At the SevenNet-0 (machine-learned potential) level, In4P3N (Cm) shows a ΔE_f of -0.03 eV atom⁻¹.